With r2SCAN-D4//ωB97X-D3(BJ), we obtain for the gas-phase dissociative ionization e⁻ + SiH2(NsBu2) → SiH2⁺ + NsBu2 + 2 e⁻ (remark: not checked against measurements) a 0 K thermochemical limit for the reaction of 11.84 eV.